DFT results

We ran PBE0-D3(BJ)/SMD//B3LYP-D4 on the aqueous cleavage of the Si-O bond of Si(OH)3-OSiH3 (a cluster model of SiO2) by water (helped by acetic acid) (3 further explicit waters, etchant at 1 mol/L, associative path) (remark: this method missed its lab check; in ωB97M-V/SMD it lies below a neighboring minimum, so is no barrier from that side) and found that its Gibbs energy of the third transition state relative to the separated reactants (H transfer, 25 °C) is 70.6 kJ/mol.
When CsCl-type RuSi(110) slab with Ru/Si termination and a CHC adsorbate layer (0.97 nm² cell) is calculated with rev-vdW-DF2, the work function (1.0 per nm²) is 4.87 eV, the mean Bader charge per adsorbate (1.0 per nm²) is -1.14 e, the work function (2.1 per nm²) is 4.63 eV, the mean Bader charge per adsorbate (2.1 per nm²) is -1.12 e, the work function (4.1 per nm²) is 4.26 eV and the mean Bader charge per adsorbate (4.1 per nm²) is -1.15 e.
When one Nb atom on free-standing graphene with a four-atom hole (one C and its three neighbours) is calculated with HSE06+rVV10 on r²SCAN+rVV10 geometries (remark: the same calculation in r2SCAN+rVV10 missed its lab check), the binding energy (at its deepest site, against the free atom, positive if bound) is 6.44 eV and the energy relative to an adatom on the pristine sheet (at its deepest site) is -5.24 eV.
When Zr2Al (space group I4/mcm) is calculated with RPBE + Boltzmann transport (remark: the same calculation in r2SCAN missed its lab check; the mean free path is too short for Boltzmann transport to be reliable), the phonon-limited resistivity at 295 K (along a) is 60.4 μΩ cm, the phonon-limited resistivity at 295 K (along c) is 35.9 μΩ cm and the phonon-limited resistivity at 295 K (averaged over directions) is 49.2 μΩ cm.
We ran ωB97M-V//PBE0-D3(BJ) on gaseous ZrCl4 (10 Pa in 100 Pa of N2) (remark: not checked against measurements) and found that its log10 of the equilibrium fraction of formula units that are monomers (100 °C) is 0.0, its log10 of the equilibrium fraction of formula units that are monomers (200 °C) is 0.0, its log10 of the equilibrium fraction of formula units that are monomers (300 °C) is 0.0 and its log10 of the equilibrium fraction of formula units that are monomers (400 °C) is 0.0.
We ran ωB97M-V with measured sublimation enthalpies on the reaction MoCp(CO)2(NO)(g) + 11/3 O3(g) → Mo(s) + 7 CO2(g) + 5/2 H2(g) + 1/2 N2(g) (remark: this method missed its lab check) and found that its reaction enthalpy at 298 K is -33.36 eV.
When an O atom (of a hydroxyl; neighbours Zn at 1.91 Å (which has 4 O), Ga at 2.13 Å (5 O), In at 2.31 Å (6 O); H at 0.979 Å; 0.98 Å from the defect) at interstitial H (charge +1; as a hydroxyl; nearest metals Zn at 2.2 Å, In at 2.5 Å, In at 2.6 Å, Ga at 2.6 Å and In at 2.7 Å) in a-InGaZnO4 is calculated with HSE06 on r²SCAN geometries (remark: such values missed their lab check; a learned potential made the glass), the quadrupole coupling C_Q of ¹⁷O is -5.75 MHz and the field-gradient asymmetry η is 0.70.
When the gas-phase reaction InMe2(iPr) → InMe2 + iPr is calculated with a collision-limit estimate on PBE0-D3(BJ) (remark: not checked against measurements), the log10 of an upper bound on the high-pressure rate constant in s⁻¹ (200 °C) is -4.2, the log10 of an upper bound on the high-pressure rate constant in s⁻¹ (300 °C) is -0.1 and the log10 of an upper bound on the high-pressure rate constant in s⁻¹ (400 °C) is 2.7.
We ran RPBE//r²SCAN+rVV10 on acetylacetone (enol) adsorbed on clean Ru(0001) surface (1.01 nm² cell) (remark: not checked against measurements) and found that its molecular adsorption energy (negative if bound) is 0.44 eV.
When an O atom (bonded to 2 In and 2 Zn at 1.92 to 2.26 Å) in In-Ga-Zn oxide (amorphous, 2:1:2 metal atomic ratio) (defect-free, quenched sample 2) is calculated with r²SCAN (remark: such values missed their lab check; a learned potential made the glass), the quadrupole coupling C_Q of ¹⁷O is 1.11 MHz and the field-gradient asymmetry η is 0.47.
We ran HSE06+D3(BJ)//r²SCAN+rVV10 on an adsorbed rhenium cluster of 4 atoms on single-layer WSe2 (lowest form found, unreacted with the surface) (remark: the same calculation in r2SCAN+rVV10 missed its lab check; rests on an intact structure that is metastable against reacting with the surface) and found that its binding energy per atom against isolated adatoms (positive if bound) is 2.59 eV and its energy to split into adsorbed clusters of 2 and 2 atoms is 3.64 eV.
We ran LC-ωPBE-D3(BJ)/SMD//B3LYP-D4 with no outer waters on the aqueous conversion of [Co(H3SiO4)(H2O)5]⁺ (octahedral, quartet, ligand bound by 1 O, protonated at O ×3) to [Co(H3SiO4)(H2O)4]⁺ (trigonal bipyramidal, quartet, ligand bound by 1 O, protonated at O ×3) (balanced by liquid water; ligand, in any protonation state: silicate) (remark: not checked against measurements) and found that its standard Gibbs energy change at 25 °C is 10.9 kJ/mol.
We ran HISS on an unsaturated bond on a Ge atom bonded to three other Ge atoms, close to the interface of GeO2 on Ge(001), model 2 (2.3 Å into the Ge from interface 1) (remark: one site in one model; the same calculation in HSE06 failed its lab check on Si and SiC) and found that its effective correlation energy U (charge 0) is 0.41 eV.
We ran ωB97X-D3(BJ) on gaseous MoCl5(SH) (name: pentachloro(sulfanyl)molybdenum) and found that its Hirshfeld charge on the Mo atom is 0.66 e, its least positive Hirshfeld charge on one Cl atom is -0.16 e, its most positive Hirshfeld charge on one Cl atom is -0.12 e and its Hirshfeld charge on the sulfanyl ligand is 0.00 e.
We ran a collision-limit estimate on ωB97M-V//PBE0-D3(BJ) on the gas-phase reaction SnH3(vinyl) → SnH3 + vinyl (remark: not checked against measurements) and found that its log10 of an upper bound on the high-pressure rate constant in s⁻¹ (200 °C) is -16.4, its log10 of an upper bound on the high-pressure rate constant in s⁻¹ (300 °C) is -10.4 and its log10 of an upper bound on the high-pressure rate constant in s⁻¹ (400 °C) is -6.2.
When NH3-mediated Si–O bond scission in the SiO2 model cluster Si(OH)2F-OSiH3 in water (3 further explicit waters, etchant at 1 mol/L, associative path) is calculated with ωB97M-V/C-PCM//B3LYP-D4 (remark: this method missed its lab check), the Gibbs energy of the reactant complex relative to the separated reactants (25 °C) is 15.5 kJ/mol, the Gibbs energy of the first transition state relative to the separated reactants (Si-N forms, 25 °C) is 40.8 kJ/mol, the Gibbs energy of the first intermediate relative to the separated reactants (adduct, 25 °C) is 22.7 kJ/mol, the Gibbs energy of the second transition state relative to the separated reactants (Si-O forms, 25 °C) is 64.8 kJ/mol, the Gibbs energy of the second intermediate relative to the separated reactants (adduct, 25 °C) is 61.1 kJ/mol and the Gibbs energy of the third transition state relative to the separated reactants (3 H transfers, 25 °C) is 101.1 kJ/mol.
We ran r²SCAN + Boltzmann transport with a constant mean free path on YPd2Ga (space group Pnma) (r2SCAN structure, axes c < b < a) (remark: this method missed its lab check) and found that its apparent carrier density from the size of the mean Hall coefficient at 295 K is 2.13 ×10²² cm⁻³ and its Hall mobility at 295 K per nm of mean free path is 1.76 cm²/(V s).
When a Ga atom (neighbours O at 1.83, 1.85, 1.85 and 1.86 Å; nearest metal Ga at 3.12 Å; 4.41 Å from the defect) at an O vacancy (charge +1; the missing O was bonded to 1 In and 2 Ga; nearest metals Ga at 1.7 Å, Ga at 2.2 Å, In at 2.5 Å, Ga at 3.1 Å and Ga at 3.4 Å) in amorphous In-Ga-Zn oxide (In:Ga:Zn = 1:4:1) is calculated with LAK on r²SCAN geometries (remark: not checked against measurements; a learned potential made the glass; the isotropic part lacks core polarization; this form is never the stable one in HSE06), the isotropic ⁶⁹Ga hyperfine coupling is 48.9 MHz, the principal ⁶⁹Ga hyperfine value (smallest in size) is 45.6 MHz, the principal ⁶⁹Ga hyperfine value (middle in size) is 46.0 MHz and the principal ⁶⁹Ga hyperfine value (largest in size) is 55.1 MHz.
When an isolated 2.96 nm thick (100) slab of CoAl (cobalt aluminide) (space group Pm-3m) (21 atomic layers, both faces Al-terminated) is calculated with RPBE on rescaled PBEsol geometries, the density of states at the Fermi level is 0.376 states/(eV atom).
When V3GeC (space group Cmcm) (r2SCAN structure, axes a < c < b) is calculated with HSE06 + Boltzmann transport with a constant mean free path (remark: not checked against measurements), the transverse orbital magnetoresistance Δρ/ρ (averaged over three axes, with field times mean free path at 100 T nm) is 2.4 %, the transverse orbital magnetoresistance Δρ/ρ (averaged over three axes, with field times mean free path at 1000 T nm) is 50 %, the longitudinal orbital magnetoresistance Δρ/ρ (averaged over three axes, with field times mean free path at 100 T nm) is 0.83 % and the longitudinal orbital magnetoresistance Δρ/ρ (averaged over three axes, with field times mean free path at 1000 T nm) is 17 %.
We ran scalar-relativistic r²SCAN on the technetium–tungsten neutral-atom pair in isolation (lowest electronic state found, positive if the W end is positive) and found that its dipole moment (0.8 Å apart) is -0.29 D, its dipole moment (0.9 Å apart) is -0.30 D, its dipole moment (1 Å apart) is -0.32 D, its dipole moment (1.1 Å apart) is -0.42 D, its dipole moment (1.2 Å apart) is -0.65 D and its dipole moment (1.3 Å apart) is -0.66 D.
We ran ωB97M-V//ωB97X-D3(BJ) on the gas-phase ligand exchange Cu(hfac)(vtms) + AlH3 → CuH(vtms) + AlH2(hfac) (hfac: hexafluoroacetylacetonate, vtms: vinyltrimethylsilane, SiC5H12) (remark: not checked against measurements) and found that its transition-state enthalpy at 298 K (relative to the separated reactants, singlet path, step 2 of 2) is -135.0 kJ/mol.
We ran one-shot HSE06 on r²SCAN+rVV10 orbitals and geometries on a free-standing (001) slab of tetragonal (P42/nmc) HfO2 with 12 cation layers (indexed on a 3.6 × 3.6 × 5.2 Å cell, bare) (remark: not checked against measurements) and found that its surface energy (mean of both faces) is 1.33 J/m2, its energy relative to the bulk monoclinic (P21/c) phase is 331.2 meV per cation and its energy of the crystal that it was cut from relative to the bulk monoclinic (P21/c) phase is 155.5 meV per cation.
We ran r²SCAN-D4//ωB97X-D3(BJ) on SOBr → SBr + O (gas phase) (remark: not checked against measurements) and found that its bond dissociation energy at 0 K is 4.92 eV.
We ran r²SCAN + dilute-defect thermodynamics on Pt on the Si site in Pt2Si (diplatinum silicide) (space group I4/mmm) (remark: not checked against measurements) and found that its effective (Arrhenius) formation energy at 300 °C (stoichiometric crystal) is 2.87 eV, its effective (Arrhenius) formation energy at 300 °C (0.2 at.% excess Pt) is 1.12 eV and its effective (Arrhenius) formation energy at 300 °C (0.2 at.% excess Si) is 5.77 eV.
When an O atom (neighbours Ga at 1.89 Å (which has 4 O), Zn at 1.97 Å (3 O), Zn at 2.09 Å (5 O), In at 2.16 Å (5 O); 2.58 Å from the defect) at an O vacancy (charge +2; the missing O was bonded to 2 In and 2 Zn; nearest metals In at 2.2 Å, In at 2.3 Å, Zn at 2.4 Å, Zn at 2.8 Å and Zn at 3.0 Å) in In-Ga-Zn oxide (amorphous, 3:1:1 metal atomic ratio) is calculated with r²SCAN with half a core hole (remark: such values missed their lab check; a learned potential made the glass), the shift of the onset of the O K-edge absorption (relative to the same atom without the defect) is -0.19 eV and the shift of the centroid of the O K-edge absorption (relative to the same atom without the defect) is -0.14 eV.
When antipolar orthorhombic (Pbca) ZrO2 with uncompensated vacancies on 1.56% of the O sites (stress-free, Zr32O63 cell) is calculated with r²SCAN+rVV10 (remark: not checked against measurements), the shortest edge of the pseudocubic cell is 5.032 Å, the middle edge of the pseudocubic cell is 5.074 Å and the longest edge of the pseudocubic cell is 5.261 Å.
We ran LAK on r²SCAN geometries on a Zn atom (bonded to 4 O at 1.87 to 2.03 Å) in amorphous In-Zn oxide (In:Zn = 1:3) (defect-free, quenched sample 3) (remark: such values missed their lab check; a learned potential made the glass; the sign means little, as η is near 1) and found that its quadrupole coupling C_Q of ⁶⁷Zn is -25.3 MHz.
When 3C-SiC (F-43m) with Ga on 0.926% of the C sites (4.5×10²⁰ cm⁻³) (periodic array of neutral dopants, at the undoped r2SCAN lattice, no spin-orbit coupling) is calculated with r²SCAN (remark: not checked against measurements), the shift on doping of the lowest level into which the valence band edge splits (majority spin) is -0.077 eV, the spectral weight of the lowest level into which the valence band edge splits (majority spin) is 85 %, the shift on doping of the second-lowest level into which the valence band edge splits (majority spin) is 0.791 eV and the spectral weight of the second-lowest level into which the valence band edge splits (majority spin) is 12 %.
When the etch step (*O)3Si(OH) + COF2(g) → (*O)3SiF + COF(OH)(g) (COF2 replacing OH) on amorphous SiO2 surface bearing 4.1 OH per square nanometre (at a site where one Si atom starts bonded to O at 1.59, O at 1.61, O at 1.64, O at 1.65 Å, 1.45 nm² cell) is calculated with r²SCAN+rVV10 (remark: this method missed its lab check on barriers; one patch of a glass that a learned potential made; one site of one small amorphous model; the surface is metastable, as it has a lower form), the activation barrier (from the adsorbed state) is 1.35 eV, the transition-state energy (relative to the separated reactants) is 0.83 eV and the reverse barrier (from the adsorbed products) is 1.96 eV.
When the dissociation of adsorbed SiHCl3 into adsorbed SiHCl2 and Cl on Ni/Si-terminated NiSi(111) at a preadsorbed Si coverage of 2.6 nm⁻² (1.16 nm² cell) is calculated with harmonic transition-state theory on rev-vdW-DF2 (remark: this method missed its lab check on clean surfaces' barriers), the log10 of the forward rate constant in s⁻¹ (200 °C) is 0.4, the log10 of the forward rate constant in s⁻¹ (300 °C) is 2.4, the log10 of the forward rate constant in s⁻¹ (400 °C) is 3.9, the log10 of the backward rate constant in s⁻¹ (300 °C, per site at unit coverages) is -3.9 and the log10 of the reaction probability per collision from the gas (300 °C) is -10.3.
We ran ωB97M-V//ωB97X-D3(BJ) on the gas-phase ion-pair formation e⁻ + TeOCl → TeO⁺ + Cl⁻ + e⁻ (remark: not checked against measurements) and found that its thermochemical threshold energy at 0 K is 8.30 eV.